Calculated properties

PBEsol ΔSCF on r²SCAN+rVV10 geometries gives a Sn atom (in C3H10NOSn; bonded to O, C and N, and to 2 O of the surface) of the adsorbed product of the step O-SnMe(NMe2)2* + H2O → O-SnMe(NMe2)(OH)* + HNMe2 (earlier: SnMe(NMe2)3 binds at O-H and loses NMe2 as HNMe2) on amorphous InGaZnO4 surface at a coverage of 6.9 OH per nm² (surface concentration Γ = 0.86 nm⁻²) (remark: not checked against measurements; one small patch, and a learned potential made the glass; the surface is metastable, as it has a lower form; the product may have lower forms) a core-level Sn 3d5/2 binding-energy shift (relative to Sn bonded to 3 N and C in gaseous SnMe(NMe2)3) of 0.04 eV.
HSE06 ΔSCF on r²SCAN+rVV10 geometries gives a Sn atom (bonded to 4 N, and to 2 O of the surface) of intact adsorbed Sn(NMe2)4 on clean (-111)-oriented monoclinic HfO2 surface (surface concentration Γ = 0.76 nm⁻²) (remark: not checked against measurements) a core-level Sn 3d5/2 binding-energy shift (relative to Sn bonded to 4 N in gaseous Sn(NMe2)4) of -0.38 eV.
r²SCAN ΔSCF on r²SCAN+rVV10 geometries predicts that a Sn atom (bonded to 2 Cl, and to O of the surface) of intact adsorbed SnCl2 on α-cristobalite SiO2(101) with 4.9 single silanols per nm² (coverage 0.61 per nm²) (remark: not checked against measurements) has a core-level Sn 3d5/2 binding-energy shift (relative to Sn bonded to 2 Cl in gaseous SnCl2) of -1.03 eV, an initial-state part of the Sn 3d5/2 shift (relative to Sn bonded to 2 Cl in gaseous SnCl2) of -0.30 eV and a final-state (screening) part of the Sn 3d5/2 shift (relative to Sn bonded to 2 Cl in gaseous SnCl2) of -0.73 eV.